DFT results

CHF3 adsorbed on TiN(111) terminated by a complete O layer on the sites of the next N layer, coverage 1.08 per nm², intact / r²SCAN+rVV10 (remark: not checked against measurements; an idealized termination) / adsorption energy (negative if bound) -0.23 eV